Calculated properties

r2SCAN meta-GGA predicts that trigonal RaSrV₄N₈ in P3̄1m has a formation enthalpy of -1.2 eV per atom.
r2SCAN meta-GGA gives tetragonal Fe₃Ni₄Ga in I4/mmm a formation enthalpy of -0.1 eV per atom.
r2SCAN+rVV10 gives orthorhombic Pb₃₁WSe₃₂ in Fmm2 a formation enthalpy of -0.6 eV per atom.
r2SCAN+rVV10 predicts that rhombohedral lanthanum formate in R3m has a formation enthalpy of -1.6 eV per atom.
r2SCAN meta-GGA predicts that trigonal IrPt₅ in P3̄m1 has a formation enthalpy of 0.0 eV per atom.
r2SCAN meta-GGA predicts that Sr4IrO6 in R-3c has a formation enthalpy of -2.5 eV per atom.
r2SCAN+U gives YMnTeO6 in C2/c a formation enthalpy of -2.3 eV per atom.
r2SCAN+U predicts that Bi2MgO6 in P42/mnm has a formation enthalpy of -1.5 eV per atom.
r2SCAN+rVV10 gives orthorhombic Ca₂Zn₅Ge in Cmcm a formation enthalpy of -0.4 eV per atom.
r2SCAN meta-GGA predicts that rhombohedral Y₂AsO in R3̄m has a formation enthalpy of -2.2 eV per atom.
r2SCAN meta-GGA predicts that Zr2O in Pn-3m (no spin) has a formation enthalpy of -1.7 eV per atom.
r2SCAN+rVV10 gives monoclinic NiPt₂Te₂ in C2/c a formation enthalpy of -0.2 eV per atom.
r2SCAN meta-GGA predicts that Lu7HfNb8C16 in P-1 has a formation enthalpy of -0.7 eV per atom.
vdW-DF3-opt2 predicts that trigonal GeAs₄Te₇ in P3̄m1 has a formation enthalpy of 0.0 eV per atom.
r2SCAN meta-GGA gives rhombohedral Sc₃CrO₆ in R3̄ a formation enthalpy of -3.5 eV per atom.
HSE06 hybrid DFT predicts that rhombohedral tristrontium aluminate in R3̄ has a formation enthalpy of -3.0 eV per atom. Experiment gives Sr3Al2O6 (Pa-3) a formation enthalpy of -3544.7 kJ/mol (298 K).
HSE06 hybrid DFT gives monoclinic Pb₃TiO₅ in P2₁ a formation enthalpy of -1.8 eV per atom.
r2SCANh gives triclinic SrZn₁₅Ge₁₆As₈P₂₄ in P1 (spin polarization neglected) a formation enthalpy of -0.3 eV per atom.
r2SCAN+rVV10 predicts that Bi2Ge3Se6 in R3m has a formation enthalpy of -0.3 eV per atom.
r2SCAN meta-GGA gives Fe3GaAl2 in Pmmm a formation enthalpy of -0.2 eV per atom.
r2SCAN meta-GGA predicts that PdBe8Sn3Si4As16 in I-4 has a formation enthalpy of -0.2 eV per atom.
r2SCAN+rVV10 predicts that Pb2Ti3O8 in C2/m has a formation enthalpy of -2.7 eV per atom.
HSE06 hybrid DFT gives monoclinic CuGaSeS in Cc a formation enthalpy of -0.7 eV per atom.
r2SCAN meta-GGA gives cubic Li₃Nd₃Mo₂O₁₂ in Ia3̄d a formation enthalpy of -2.8 eV per atom.
r2SCAN meta-GGA gives triclinic La₃₆Mo₅SeO₇₂ in P1̄ a formation enthalpy of -3.4 eV per atom.
r2SCAN+U gives orthorhombic Nb₈Mo₇SbO₃₂ in Fmmm a formation enthalpy of -2.5 eV per atom.
r2SCAN+rVV10 gives α-BaCu₂S₂ a formation enthalpy of -1.1 eV per atom.
r2SCAN meta-GGA predicts that monoclinic Ni₂GaAs in P2₁/c has a formation enthalpy of -0.3 eV per atom.
r2SCAN+rVV10 gives monoclinic NiCrTe₂ in P2₁/c a formation enthalpy of -0.3 eV per atom.
r2SCAN meta-GGA predicts that triclinic Y₇Zr₈RuN₁₆ in P1̄ has a formation enthalpy of -1.8 eV per atom.
r2SCAN+rVV10 gives orthorhombic Li₂SrI₄ in Pnma a formation enthalpy of -1.6 eV per atom.
r2SCAN meta-GGA gives NdRuAsO in P4/nmm a formation enthalpy of -2.0 eV per atom.